DFT results

Within SevenNet-l3i5 (machine-learned potential), ScPt5S (space group P4/mmm) is found to have a frequency of the lowest Γ-point optical mode (negative values denote imaginary frequencies) of -100.3 1/cm. CaWO4 (space group I41/a) (+2.25% shear strain between [001] and [110]) was studied in PBEsol, where its frequency of the lowest Γ-point optical mode (negative values denote imaginary frequencies) equals 76.19 1/cm, its ⟨ε∞⟩ equals 3.931 and its direction-averaged n(0) equals 1.983. Experiment gives unstrained CaWO4 (I41/a) an electronic permittivity of 3.4 (in the basal plane). Experiment gives unstrained CaWO4 (scheelite, I41/a) a refractive index of 1.918 (at 589 nm). Within SevenNet-l3i5 (machine-learned potential), TiSi3C4 (space group Pmm2) is found to have a frequency of the lowest Γ-point optical mode (negative values denote imaginary frequencies) of 162.3 1/cm. Within vdW-DF2, NaTlS (space group P4/nmm) is found to have a frequency of the lowest Γ-point optical mode (negative values denote imaginary frequencies) of 42.14 1/cm. Lu3CuO6 (space group P-1) was studied in MACE-MPA-0 (machine-learned potential), where its frequency of the lowest Γ-point optical mode (negative values denote imaginary frequencies) equals 80.83 1/cm. Al3Y (space group Pm-3m) (on the lattice of Mg3Y) was studied in rev-vdW-DF2, where its frequency of the lowest Γ-point optical mode (negative values denote imaginary frequencies) equals 69.19 1/cm. Within r²SCAN, D022 NbAl3 (-1.5% uniaxial strain along [100], other dimensions held) is found to have a frequency of the lowest Γ-point optical mode (negative values denote imaginary frequencies) of 177.8 1/cm. Within r²SCAN, SrBi2HfO6 (space group R3) (at 4 GPa) is found to have a frequency of the lowest Γ-point optical mode (negative values denote imaginary frequencies) of 79.34 1/cm, a ⟨ε∞⟩ of 5.216, a direction-averaged n(0) of 2.284 and a Δn (ne − no) of -0.081. Within PET-OMat-S (machine-learned potential), L10 VPt (+2% biaxial strain in the (001) plane) is found to have a frequency of the lowest Γ-point optical mode (negative values denote imaginary frequencies) of 158.0 1/cm. chalcopyrite ZnSnAs2 (-0.5% biaxial strain in the (001) plane) was studied in optPBE-vdW, where its frequency of the lowest Γ-point optical mode (negative values denote imaginary frequencies) equals 59.04 1/cm. Within HSE06, Mo2GaC (space group R3m) is found to have a frequency of the lowest Γ-point optical mode (negative values denote imaginary frequencies) of 116.8 1/cm. Within HSE06, Si2S3O (space group C2) (+1% biaxial strain in the (010) plane) is found to have a frequency of the lowest Γ-point optical mode (negative values denote imaginary frequencies) of 99.81 1/cm. Within PBEsol, Zr2Cu4ZnAl (space group P-3m1) is found to have a frequency of the lowest Γ-point optical mode (negative values denote imaginary frequencies) of 96.76 1/cm, a basal-plane ρe-ph at 300 K of 24.76 uOhm cm, a phonon contribution to the c-axis resistivity at 300 K of 59.29 uOhm cm, a λ of 0.229 and an electronic mean free path ℓ at 300 K of 7.096 nm. wolframite InNbO4 (+3% shear strain between [100] and [010]) was studied in HSE06, where its frequency of the lowest Γ-point optical mode (negative values denote imaginary frequencies) equals 117.0 1/cm. Within SevenNet-l3i5 (machine-learned potential), MgAg2TiS4 (space group I-42m) is found to have a frequency of the lowest Γ-point optical mode (negative values denote imaginary frequencies) of 51.39 1/cm. YNiSi (space group P63/mmc) was studied in HSE06, where its frequency of the lowest Γ-point optical mode (negative values denote imaginary frequencies) equals 105.5 1/cm. ordered GeS0.2Se0.2Te0.6 (space group Cm) (+1% biaxial strain in the (001) plane) was studied in PET-OMAD-S (machine-learned potential), where its frequency of the lowest Γ-point optical mode (negative values denote imaginary frequencies) equals 41.86 1/cm. K2TeS2 (space group Cmc21) (on the lattice of Rb2TeS2) was studied in PBEsol, where its frequency of the lowest Γ-point optical mode (negative values denote imaginary frequencies) equals 49.33 1/cm. Within r2SCAN+D3(BJ)-ATM, ZnHfO3 (space group R3c) (on the lattice of ZnGeO3) is found to have a frequency of the lowest Γ-point optical mode (negative values denote imaginary frequencies) of 135.5 1/cm, a ⟨ε∞⟩ of 4.431, a direction-averaged n(0) of 2.105 and a Δn (ne − no) of -0.085. Within WC, ordered Cs0.5Rb1.5Se (space group P-4m2) (on the lattice of CsRb3S2) is found to have a frequency of the lowest Γ-point optical mode (negative values denote imaginary frequencies) of 52.06 1/cm. TaRh3 (space group P63/mmc) was studied in r²SCAN, where its frequency of the lowest Γ-point optical mode (negative values denote imaginary frequencies) equals 103.3 1/cm. Within PBEsol, Cu2SiO4 (space group I-42d) is found to have a frequency of the lowest Γ-point optical mode (negative values denote imaginary frequencies) of 92.68 1/cm. Within PET-OMat-S (machine-learned potential), Na2Te5 (space group C2/m) is found to have a frequency of the lowest Γ-point optical mode (negative values denote imaginary frequencies) of -29.72 1/cm. Within PBEsol, AgCdBi (space group C2/m) (on the lattice of AgZnBi) is found to have a frequency of the lowest Γ-point optical mode (negative values denote imaginary frequencies) of 36.64 1/cm.